Simulation summary

## the gas-phase dissociative electron attachment e⁻ + RuCpMe → RuMe + Cp⁻
r2SCAN-D4//ωB97X-D3(BJ) results
remark: not checked against measurements
reaction threshold energy from thermochemistry at 0 K: 2.10 eV

## gas-phase dissociative ionization e⁻ + Hf(MeCp)(NMe2)2 → Hf(NMe2)2 + MeCp⁺ + 2 e⁻
r2SCAN-D4//ωB97X-D3(BJ) results
remark: not checked against measurements; a ground state's spin is unsure
reaction threshold energy from thermochemistry at 0 K: 12.15 eV

## gas-phase dissociative ionization e⁻ + Ni(CO)3(CNMe) → Ni(CO)2(CNMe) + CO⁺ + 2 e⁻, CNMe: methyl isocyanide
ωB97M-V//ωB97X-D3(BJ) results
remark: not checked against measurements
reaction threshold energy from thermochemistry at 0 K: 15.16 eV

## gas-phase dissociative ionization e⁻ + SiMe(OH) → SiMe⁺ + OH + 2 e⁻
PBE0-D3(BJ)//ωB97X-D3(BJ) results
remark: not checked against measurements
reaction threshold energy from thermochemistry at 0 K: 12.15 eV

## gas-phase dissociative electron attachment e⁻ + Mo(MeCp)2 → Mo(MeCp) + MeCp⁻
ωB97M-V//ωB97X-D3(BJ) results
remark: not checked against measurements
reaction threshold energy from thermochemistry at 0 K: 3.90 eV

## the gas-phase dissociative electron attachment e⁻ + W(C6H6)(CO)2 → W(CO)2⁻ + C6H6
PBE0-D3(BJ)//ωB97X-D3(BJ) results
remark: not checked against measurements
reaction threshold energy from thermochemistry at 0 K: 1.90 eV

## the gas-phase dissociative ionization e⁻ + Fe(OH)(Me-amd) → Fe(OH) + Me-amd⁺ (rearranged) + 2 e⁻, Me-amd: N,N'-dimethylacetamidinato
ωB97M-V//ωB97X-D3(BJ) results
remark: not checked against measurements; a ground state's spin is unsure
reaction threshold energy from thermochemistry at 0 K: 12.36 eV

## electron-attachment-induced cleavage of vapor-phase NiOI into neutral NiI and the atomic oxygen anion
ωB97M-V//ωB97X-D3(BJ) results
remark: not checked against measurements; unsure, as CCSD(T) disagrees
reaction threshold energy from thermochemistry at 0 K: 1.49 eV

## the gas-phase dissociative ionization e⁻ + ReCl4 → ReCl3⁺ + Cl + 2 e⁻
r2SCAN-D4//ωB97X-D3(BJ) results
remark: not checked against measurements
reaction threshold energy from thermochemistry at 0 K: 11.51 eV

## electron-impact fragmentation of ZrOCl2 gas into the cation ZrCl2⁺ and the atomic anion O⁻
ωB97M-V//ωB97X-D3(BJ) results
remark: not checked against measurements
reaction threshold energy from thermochemistry at 0 K: 13.28 eV

## the gas-phase dissociative electron attachment e⁻ + GeH2(OH) → GeH(OH) + H⁻
PBE0-D3(BJ)//ωB97X-D3(BJ) results
remark: not checked against measurements
reaction threshold energy from thermochemistry at 0 K: 1.23 eV

## gas-phase dissociative electron attachment e⁻ + WCl5(NEtMe) → WCl5 + NEtMe⁻
r2SCAN-D4//ωB97X-D3(BJ) results
remark: not checked against measurements
reaction threshold energy from thermochemistry at 0 K: 1.71 eV

## the gas-phase ion-pair formation e⁻ + Al(NEtMe2) → Al⁻ + NEtMe2⁺ + e⁻
PBE0-D3(BJ)//ωB97X-D3(BJ) results
remark: not checked against measurements
reaction threshold energy from thermochemistry at 0 K: 7.67 eV

## the gas-phase ion-pair formation e⁻ + NbCl → Nb⁺ + Cl⁻ + e⁻
B2GP-PLYP-D3(BJ)//ωB97X-D3(BJ) results
remark: not checked against measurements; an atom's spin-orbit lowering may be too small
reaction threshold energy from thermochemistry at 0 K: 7.73 eV

## gas-phase dissociative ionization e⁻ + YCl3(OMe2) → YCl2(OMe2)⁺ + Cl + 2 e⁻
B2GP-PLYP-D3(BJ)//ωB97X-D3(BJ) results
remark: not checked against measurements
reaction threshold energy from thermochemistry at 0 K: 11.06 eV

## gas-phase electron-impact dissociative ionization e + ZrBr2 → ZrBr⁺ + Br + 2e
CCSD(T)//ωB97X-D3(BJ) results
remark: not checked against measurements
reaction threshold energy from thermochemistry at 0 K: 11.23 eV

## TiO⁻ + H dissociation channel of electron attachment to an isolated Ti(O)H molecule
ωB97M-V//ωB97X-D3(BJ) results
remark: not checked against measurements
reaction threshold energy from thermochemistry at 0 K: 1.44 eV

## the gas-phase ion-pair formation e⁻ + LuOF → LuO⁺ + F⁻ + e⁻
CCSD(T)//ωB97X-D3(BJ) results
remark: not checked against measurements
reaction threshold energy from thermochemistry at 0 K: 9.06 eV

## the gas-phase dissociative ionization e⁻ + SiMe2Cl2 → SiMe2Cl⁺ + Cl + 2 e⁻
B2GP-PLYP-D3(BJ)//ωB97X-D3(BJ) results
remark: not checked against measurements
reaction threshold energy from thermochemistry at 0 K: 11.54 eV

## dissociative ionization of gaseous Al(NCO)2 to Al(NCO)⁺ + NCO + 2e⁻ by electron impact
PBE0-D3(BJ)//ωB97X-D3(BJ) results
remark: not checked against measurements
reaction threshold energy from thermochemistry at 0 K: 12.34 eV

## gas-phase dissociative ionization e⁻ + SiHEt3 → SiHEt2 + C2H5⁺ + 2 e⁻
B2GP-PLYP-D3(BJ)//ωB97X-D3(BJ) results
remark: not checked against measurements
reaction threshold energy from thermochemistry at 0 K: 11.71 eV

## electron-impact ion-pair formation from gas-phase Co(SiH3)(CO)4 yielding Co(CO)4⁺ and SiH3⁻
ωB97M-V//ωB97X-D3(BJ) results
remark: not checked against measurements; far from the other functionals; the double hybrid and the other functionals disagree; a ground state's spin is unsure
reaction threshold energy from thermochemistry at 0 K: 7.88 eV

## fragmentation of a free CrS molecule into atomic chromium and the S⁻ anion upon electron capture
CCSD(T)//ωB97X-D3(BJ) results
remark: not checked against measurements
reaction threshold energy from thermochemistry at 0 K: 1.14 eV

## InBr⁻ + O dissociation channel of electron attachment to an isolated InOBr molecule
PBE0-D3(BJ)//ωB97X-D3(BJ) results
remark: not checked against measurements
reaction threshold energy from thermochemistry at 0 K: 1.52 eV